Simulation summary

* trigonal BaMnFe4O8 [P3]: r2SCAN+U volumetric mass density 5.11 g/cm^3, formation energy with respect to competing phases 49 meV/atom
* monoclinic Rh2IrO6 [P21/c]: DFT-r2SCAN enthalpy of formation -0.97 eV atom⁻¹